DFT results

## orthorhombic Ca3ZnO4 [Pmn21, No. 31], F-for-O substitution (site 3 of 3), on 1 of 16 sublattice sites
HSE06 results
calculated largest gap near E_F: 3.500 eV
calculated energy gap between occupied and unoccupied states: 0.000 eV

## Nb2AlC MAX phase [P63/mmc]
LDA results
density of states within about 0.4 eV of the Fermi energy: 0.366 states/eV per atom

## orthorhombic Ca2CuO3 [Immm, No. 71], Li-for-Cu substitution, on 1 of 5 sublattice sites
PBEsol results
density of states within about 0.4 eV of the Fermi energy: 0.117 states/eV per atom

## orthorhombic Mn4GaGe [Cmcm, No. 63]
r2SCAN results
remark: doubtful: the average over energy may be far from the value at the Fermi level itself, and can even change the other way
density of states within about 0.4 eV of the Fermi energy: 0.673 states/eV per atom

## rhombohedral ZrNb3C3 [R3m, No. 160], neutral Zr monovacancy, 28 atoms per supercell
PBEsol results
density of states within about 0.4 eV of the Fermi energy: 0.524 states/eV per atom

## trigonal CsScGeBr6 [P312, No. 149]
SG4 results
remark: doubtful: it includes the strain energy of another functional's geometry
enthalpy of formation: -1.44 eV atom⁻¹

## monoclinic AgAsO2 [C2, No. 5]
r2SCAN results
compression modulus: 49 GPa

## BaMg9Al3 [C2/m], Ag substituting for Mg (10-fold site), 1 in 36
PET-OMat-S (machine-learned potential) results
ΔE_sub: -0.55 eV

## monoclinic VSn3SSe7 [Pm, No. 6], 2D form, N = 2 layers
r²SCAN+D3(BJ) results
total magnetic moment per atom: 0.08 μB per atom

## Zr6C5 [C2/m], B substituting for C (site 1 of 3), 1 in 15
r²SCAN+SOC results
remark: doubtful: it includes the strain energy of another functional's geometry
ΔE_sub: 1.31 eV

## monoclinic Sc4GeTe4(110) [C2/m, No. 12], 3.8 Å slab
LDA results
calculated energy band gap: 0.39 eV

## BeAs2 [P21/c], neutral As vacancy (site 1 of 4), 48-atom cell
r²SCAN+rVV10 results
calculated largest gap near E_F: 0.280 eV
calculated energy gap between occupied and unoccupied states: 0.000 eV

## tetragonal ZrNbGa(100) [I4/mmm, No. 139], 3.8 Å slab
r2SCAN results
average nearest-neighbor distance: 2.687 Å
distance between the top and bottom atomic planes of the slab: 2.539 Å
smallest interatomic separation: 2.637 Å

## Sc6Ge2PS3 [C2/m], neutral S-on-Ge antisite, 36-atom cell
optPBE-vdW results
density of states within about 0.4 eV of the Fermi energy: 0.319 states/eV per atom

## cubic LaCu4In [F-43m, No. 216]
r2SCAN results
enthalpy of formation: -0.22 eV atom⁻¹

## NiAs-type ScTe, In-for-Sc substitution, on 1 of 18 sublattice sites
BEEF-vdW results
density of states within about 0.4 eV of the Fermi energy: 0.842 states/eV per atom